We ran PET-MAD-S 1.6 (machine-learned potential) on Ga4AlSb5 (Imm2) (remark: without LO-TO splitting) and found that its highest Γ-point phonon frequency is 316 cm^-1.
When monoclinic CuCo (C2/m) is calculated with PET-OMat-S (machine-learned potential) (remark: without LO-TO splitting), the highest Γ-point phonon frequency is 279 cm^-1.